DFT results

* OsAl (Pm-3m), 0.2 at.% excess Al: RPBE + transition-state theory with r2SCAN vibrations (remark: the same calculation in r2SCAN missed its lab check on diffusion in compounds; uses lower magnetic states in which it wasn't relaxed; a lower path may exist) local Arrhenius slope at 300 °C, as an activation energy, of the net-transport (not tracer) diffusivity of Os 3.31 eV, log₁₀(D / cm² s⁻¹) for net Os transport at 100 °C (non-tracer) -48.2, log₁₀(D / cm² s⁻¹) for net Os transport at 300 °C (non-tracer) -32.6, log₁₀(D / cm² s⁻¹) for net Os transport at 400 °C (non-tracer) -28.2